CAM-B3LYP predicts that a Ru-on-Nb substitution (RuNb) in monoclinic lanthanum niobate (site fraction 1/4) has a calculated ε(lowest unoccupied) − ε(highest occupied) of 5.195 eV, a net spin magnetic moment per cell of 1 μ_B and a max. atomic spin moment m_s of 0.563 μ_B.

LDA+U predicts that the (010) surface of TiVO4 (Imm2) (5.6 Å film) (remark: doubtful: it includes the strain energy of another functional's geometry) has a surface energy σ of 0.87 J/m2.

DFT (PBEsol) predicts that a (001)-oriented surface of K2Ag2GeS4 (#70) (20.7 Å thick film) has an ionization potential of 4.89 eV.

DFT (PBEsol) predicts that a Br-on-Pb substitution (BrPb) (site 2 of 2) in Pb3O4 (red lead) (#55) (site fraction 1/12) (remark: doubtful: the moment doesn't fit the electron count, so bands are partly filled on this k-mesh) has a net spin magnetic moment per cell of 0.898 μ_B and a max. atomic spin moment m_s of 0.136 μ_B.

r2SCAN meta-GGA gives a (010)-oriented surface of AgCdInS3 (#8) (4.1 Å thick film) an ionization potential of 5.88 eV.

DFT (PBEsol) gives a Ga-on-Cu substitution (GaCu) (site 1 of 2) in kesterite-type CZTS (site fraction 1/10) an energy of substitution of 0.82 eV.

TM gives a (10-11) slab of Ba4Au3 (thickness ≈ 9 Å) a workfunction of 2.50 eV.

r2SCAN+D3(BJ)-ATM predicts that a (100)-oriented surface of AgCd2AlSe4 (#121) (15.0 Å thick film) (remark: doubtful: it includes the strain energy of another functional's geometry) has a surface energy σ of 0.68 J/m2.